Computed values

Crystal, Symmetry, System, Theory, Remark, Result
barium strontium cadmium nitride BaSrCd4N4, "C2/m, no. 12", -, r2SCAN meta-GGA, -, maximum phonon frequency at Γ (simulation cell) 457.7 cm⁻¹; ΔH_mix relative to SrCd2N2 (P-3m1) and BaCd2N2 (P-3m1) 11.22 meV atom⁻¹
Pb2Sn2SeSTe2, "Pm, no. 6", -, HSE06 hybrid DFT, "doubtful: the cells may differ in a second way, such as a distortion that only some of them made, so their differences needn't come from the stated change", maximum phonon frequency at Γ (simulation cell) 178.2 cm⁻¹
AuCNS, Pnnm, -, DFT (PBEsol), -, maximum phonon frequency at Γ (simulation cell) 2150 cm⁻¹
B2 ScCu, Pm-3m, -, DFT (PBEsol), -, maximum phonon frequency at Γ (simulation cell) 231.1 cm⁻¹; Poisson's ratio (Hill) 0.299; polycrystalline longitudinal sound velocity 5.405 km/s; polycrystalline transverse sound velocity 2.896 km/s; elastic Debye temperature θ_D 377.6 K
Rb2TiBr4Cl2, "I4/mmm, no. 139", -, DFT (PBEsol), -, maximum phonon frequency at Γ (simulation cell) 342.4 cm⁻¹; ΔH_mix relative to Rb2TiBr6 (Fm-3m) and Rb2TiCl6 (Fm-3m) 2.102 meV atom⁻¹
BaSrScSbO6, "Cm, no. 8", -, r2SCAN meta-GGA, -, maximum phonon frequency at Γ (simulation cell) 775.1 cm⁻¹
Ti3NbPt2, P4/mmm, -, PET-OMAD-S (machine-learned potential), -, maximum phonon frequency at Γ (simulation cell) 279.5 cm⁻¹
YInBr6, C2, -, HSE06+D3, -, maximum phonon frequency at Γ (simulation cell) 215.0 cm⁻¹; ΔH_mix relative to InBr3 (C2/m) and YBr3 (C2/m) 11.80 meV atom⁻¹
Rb2NiO2, I4/mmm, -, r2SCAN meta-GGA, -, maximum phonon frequency at Γ (simulation cell) 845.5 cm⁻¹; maximum site-projected spin moment 1.319 μB
MgVO2, C2/m, +1% uniaxial strain along [100], DFT (PBEsol), -, maximum phonon frequency at Γ (simulation cell) 560.4 cm⁻¹; maximum site-projected spin moment 2.191 μB; strain energy per atom 0.628 meV atom⁻¹; stress along the uniaxial loading direction (positive for tension) 2.435 GPa
Sc2SiSe, "C2/m, no. 12", -, PET-OMat-S (machine-learned potential), -, maximum phonon frequency at Γ (simulation cell) 339.1 cm⁻¹
NbSe2H, R3m, -, SevenNet-0+D3(BJ) (machine-learned potential), -, maximum phonon frequency at Γ (simulation cell) 1284 cm⁻¹
CdO, Pnma, on the lattice of HgO, rVV10, -, maximum phonon frequency at Γ (simulation cell) 512.8 cm⁻¹
LaMoN3, Pmc21, -, HSE06 hybrid DFT, -, maximum phonon frequency at Γ (simulation cell) 966.8 cm⁻¹
Ti2Cu, Fmmm, -, MACE-MPA-0 (machine-learned potential), -, maximum phonon frequency at Γ (simulation cell) 283.8 cm⁻¹
tin germanide Sn3Ge5, "I-42m, no. 121", -, GFN1-xTB (tight binding), -, maximum phonon frequency at Γ (simulation cell) 222.1 cm⁻¹
radium beryllium arsenide RaBe2As2, "I4/mmm, no. 139", -, DFT (PBEsol), -, maximum phonon frequency at Γ (simulation cell) 507.0 cm⁻¹
Ta2AsP, "Cm, no. 8", -, DFT (PBEsol), -, maximum phonon frequency at Γ (simulation cell) 406.8 cm⁻¹
CaAg2SiSeS3, "P1, no. 1", -, HSE06 hybrid DFT, -, maximum phonon frequency at Γ (simulation cell) 519.5 cm⁻¹; ΔH_mix relative to CaAg2SiSe4 (I222) and CaAg2SiS4 (I222) 0.443 meV atom⁻¹
CsRbSi2H4, "P1, no. 1", -, DFT (PBEsol), -, maximum phonon frequency at Γ (simulation cell) 1876 cm⁻¹; ΔH_mix relative to RbSiH2 (C2) and CsSiH2 (C2) 0.328 meV atom⁻¹
magnesium mercury sulfide MgHgS2, "Pmn21, no. 31", -, r2SCAN meta-GGA, -, maximum phonon frequency at Γ (simulation cell) 350.2 cm⁻¹
Cu2GeS2Te, Cm, -, DFT (PBEsol), -, maximum phonon frequency at Γ (simulation cell) 368.4 cm⁻¹
KNaTeCl6, "P312, no. 149", -, r²SCAN+D3(BJ)-ATM, -, maximum phonon frequency at Γ (simulation cell) 281.0 cm⁻¹
Cs2PtH2, I4/mmm, -, DFT (PBEsol), -, maximum phonon frequency at Γ (simulation cell) 1973 cm⁻¹